First-principles data

Q: What does hybrid DFT (HSE06) give for a (001) film of NbIr (t ≈ 10 Å, outermost Nb atoms replaced with V)?
A: The work function is 4.4 eV.

Q: What does hybrid DFT (HSE06) give for a neutral Pb vacancy in Pb2CdSnSe4 [R-3m] (32-atom cell) (remark: doubtful)?
A: The computed widest gap near the Fermi level is 0.337 eV.

Q: What does DFT (LDA) give for the (110) face of AgCd [Pm3̄m, #221] (7.0 Å thick film) (remark: doubtful)?
A: The density of states within about 0.2 eV of the Fermi level is 0.366 states/eV per atom.

Task: estimate the BEEF-vdW result for V_C⁰ (next to 4 Nb and 2 Ti) in Ti₃Nb₃C₂N₄ [Pm, #6] (periodic cell with 24 atoms).
Answer: density of states within about 0.4 eV of the Fermi level 0.414 states/eV per atom

Task: estimate the r2SCAN+D3(BJ)-ATM result for As_Cu⁰ in BaCuAsS₄ [I4̄, #82] (periodic cell with 28 atoms).
Answer: computed widest gap near the Fermi level 1.482 eV and computed gap between filled and empty levels 0.000 eV

Task: estimate the HSE12 result for the (11-20) surface of YScCu2Ga2 [P-3m1] (4.2 Å film) (remark: doubtful: it includes the strain energy of another functional's geometry).
Answer: surface energy 1.5 J/m²

Task: estimate the hybrid DFT (HSE06) result for the (112̄0) face of Ti₄NiGaN₂ [P6̄m2, #187] (7.4 Å thick film).
Answer: density of states within about 0.2 eV of the Fermi level 0.423 states/eV per atom

Q: What does HSE12 give for Cr₂Rh [Fd3̄m, #227]?
A: The density of states within about 0.4 eV of the Fermi level is 0.434 states/eV per atom.

Q: What does DFT (LDA) give for BaNi2Si [R-3m]?
A: The density of states within about 0.2 eV of the Fermi level is 0.770 states/eV per atom and the mean Fermi velocity is 3.972 10⁵ m/s.

Q: What does hybrid DFT (HSE06) give for the (11-20) surface of Cd5SSe3Te [R3m] (6.5 Å film)?
A: The mean distance to the nearest neighbour is 2.592 Å, the distance between the film's outermost nuclei is 5.125 Å and the shortest distance between two atoms is 2.469 Å.

Task: estimate the DFT-PBEsol result for Sr₉Sn₃O₂ [P3̄m1, #164].
Answer: elastic constant C33 83.00 GPa, elastic constant C44 28.62 GPa and Poisson's ratio (Hill average) 0.183

Task: estimate the DFT-PBEsol result for the (110) face of HfMoO₄ [I4₁/amd, #141] (5.3 Å thick film) (remark: doubtful: two programs disagree under PBEsol).
Answer: net magnetic moment 0.3 μB per atom

Task: estimate the DFT-PBEsol result for the (001) face of ZrNb₂Mo₂ [Cmcm, #63] (9.3 Å thick film).
Answer: work function 4.5 eV

Task: estimate the hybrid DFT (HSE06) result for the (100) face of Ag₂Ga₂SSe₃ [C2, #5] (10.9 Å thick film).
Answer: ionization potential 6.7 eV

Task: estimate the PET-MAD-S 1.6 (machine-learned potential) result for Hᵢ⁰ in Zr₂Ta₂WC₅ [C2/m, #12] (30-atom supercell, referenced to the pure elements).
Answer: formation energy 1.4 eV

Q: What does hybrid DFT (HSE06) give for the (010) surface of GdNbO4 [C2/c] (16.5 Å film)?
A: The electron affinity is 3.2 eV.